DFT results

Compound; Functional; Remark; Harmonic-oscillator adsorption free energy at 10 Pa, 200 °C [eV]; Harmonic-oscillator adsorption free energy at 10 Pa, 300 °C [eV]; Harmonic-oscillator adsorption free energy at 10 Pa, 400 °C [eV]
Mo(110) with adsorbed CH3NH2; RPBE//rev-vdW-DF2; the same calculation in rev-vdW-DF2 missed its lab check on binding energies; 0.57; 0.81; 1.05